DFT results

Calculations on the reaction HCOOH* → HCO* + OH* on Ru(10-15) precovered with 2.2 tmm per nm² (1.35 nm² cell, tmm: trimethylenemethane) with optB88-vdW//rev-vdW-DF2 (remark: the same calculation in rev-vdW-DF2 missed its lab check on clean surfaces' barriers; the layer has a lower arrangement that the search missed; counts from the reactant's rearranged layer; the search may have missed a lower arrangement of the layer) yield a transition-state energy relative to that on the clean surface, both referenced to the gas phase of 0.05 eV.

Calculations on H interstitial in amorphous In-Ta-O (In:Ta = 5:1) (site mean) with DD-PBE0 (remark: a learned potential made the glass; not checked against measurements; some of its traps are shallow in r2SCAN, and may ionise in a larger cell) yield an energy of a hydroxyl with two nearby trapped electrons relative to the hydride in charge state -1 of -0.62 eV.

With r²SCAN, we obtain for a C dangling bond with three Si neighbors and an added F atom near the 4H-SiC(0001)/Al2O3 interface (depth 1.0 Å in the 4H-SiC, Al2O3 on C-face (000-1), interface 2) (remark: one site in one model; the site was built around H, so may be tight; a lower structure may be missing; involves a charge that breaks a bond of the interface's own; not checked against measurements) an energy released on binding a free F atom with the Fermi level in the middle of the 4H-SiC band gap of 5.47 eV.

Calculations on [Fe(C2H7O7P2)(H2O)5]⁺ in aqueous solution (octahedral, quintet, ligand bound by 1 phosphoryl O, protonated at alcohol O and phosphoryl O ×3; ligand, in any protonation state: 1-hydroxyethane-1,1-diphosphonate) with ωB97M-V/SMD//B3LYP-D4 with no outer waters yield a Wiberg bond order from Fe to the ligand's phosphoryl O of 0.23, a smallest Fe–O(water) Wiberg bond index (WBI) of 0.14 and a highest Wiberg bond index (WBI) between Fe and a coordinated water molecule of 0.15.